DFT results

## LiScTe2 (space group P-3m1)
DFT-r2SCAN results
net magnetic moment μ: 0.00 μB per atom